## melt-quenched amorphous Hf-Ta-Al-O (cation ratio Hf:Ta:Al = 55:25:20)
r2SCAN with HSE06's shift results
remark: a learned potential made the glass
theoretical Tauc optical gap: 5.06 eV
n at 633 nm: 2.038